Simulation summary

With rVV10, we obtain for TiSn3Se8 [P2/m] a minimum optical phonon frequency ω_min at the Γ point (imaginary modes negative) of -82.20 cm-1.
With rev-vdW-DF2, we obtain for BSe [R-3m] (P = 1 GPa) a minimum optical phonon frequency ω_min at the Γ point (imaginary modes negative) of 127.7 cm-1.
With PET-OMAD-S (machine-learned potential), we obtain for WTa3C4 [Amm2] a minimum optical phonon frequency ω_min at the Γ point (imaginary modes negative) of 79.27 cm-1.
Calculations on MoPt2Au2 [P-3m1] (+2% uniaxial strain along [1-100]) with HSE06 yield a minimum optical phonon frequency ω_min at the Γ point (imaginary modes negative) of 31.61 cm-1.
With HSE06, we obtain for BaMgZnGa2 [I-4m2] (uniaxial [110] strain of +2%, laterally clamped) a minimum optical phonon frequency ω_min at the Γ point (imaginary modes negative) of 81.87 cm-1.
With PBEsol, we obtain for Sr2AlTaO6 [C2/m] (remark: doubtful: the cell may not be fully relaxed) a minimum optical phonon frequency ω_min at the Γ point (imaginary modes negative) of -44.91 cm-1.
Calculations on Ba2Ta2O7 [Imma] (under +3.6% shear between [001] and [010]) with r²SCAN+D3(BJ)-ATM yield a minimum optical phonon frequency ω_min at the Γ point (imaginary modes negative) of -74.36 cm-1, a relative permittivity ε_r (electronic contribution, averaged over directions) of 4.547 and an orientationally averaged refractive index in the long-wavelength limit of 2.132.
With HSE06, we obtain for Cu3Sc3SiSe8 [P-4] a minimum optical phonon frequency ω_min at the Γ point (imaginary modes negative) of 40.06 cm-1.